Simulation summary

When Al2AsSb (space group R3m) is calculated with GGA-PBEsol, the a-axis length is 4.188 Å, the c is 20.57 Å, the mass per unit volume is 3.995 g/cm^3, the avg. NN distance r_NN is 2.518 Å, the shortest Al nearest-neighbour distance is 2.466 Å and the longest Al bond length in the first coordination shell is 2.662 Å.
We ran GGA-PBEsol on Sc3TaO7 (space group C222_1) and found that its computed smallest valence-to-conduction band gap at the same k-point is 3.507 eV.
We ran GFN1-xTB (tight binding) on Ge2SiC (space group Pmm2) (pressurized to 6 GPa) and found that its N(E) within ~0.2 eV of E_F is 0.294 states/eV per atom.
Measurements on unstrained BeTe (F-43m) find a smallest direct gap of 4.2 eV. When wurtzite BeTe (space group P6_3mc) ((0001) plane strained biaxially by -1.5%) is calculated with HSE06@PBE, the computed smallest valence-to-conduction band gap at the same k-point is 3.779 eV.
When RhCo3 (space group Pm-3m) is calculated with MACE-MPA-0 (machine-learned potential), the bulk modulus is 193 GPa.
We ran GGA-PBEsol on 2H-BaMnO3 (space group P6_3/mmc) (pressurized to 3 GPa) (remark: not the ground state) and found that its volumetric strain is -3.016 %.
We ran LDA (VWN) on Te (space group Pm-3m) (started as C2/m) and found that its N(E) within ~0.2 eV of E_F is 0.601 states/eV per atom and its average Fermi velocity is 15.37 10⁵ m/s.
We ran GGA-PBEsol on GeZr2O6 (space group I4/mmm) and found that its mass per unit volume is 6.256 g/cm^3, its avg. NN distance r_NN is 2.148 Å, its a-axis length is 3.527 Å, its c is 14.98 Å and its avg. NN distance at the Ge site (8 neighbors) is 2.127 Å.
When TiSnPt2S8 (space group C2/m) is calculated with HSE, the computed band-gap energy is 1.2 eV.
When LiAuCuAl (space group F-43m) (fixed LiAuAgAl cell) is calculated with SCAN, the N(E) within ~0.2 eV of E_F is 0.272 states/eV per atom and the average Fermi velocity is 11.81 10⁵ m/s.
When IrCuGe2 (space group Pnnm) is calculated with PET-OMat-S (machine-learned potential), the enthalpy of formation is -0.2 eV per atom.
When FeZrO3 (space group R3c) is calculated with SevenNet-0 (machine-learned potential), the polycrystalline shear modulus in the Voigt-Reuss-Hill approximation is 44.59 GPa, the Young's modulus E in the Hill approximation is 120.6 GPa, the C11 is 210.2 GPa, the C12 is 119.0 GPa, the C13 is 102.1 GPa and the C33 is 169.7 GPa.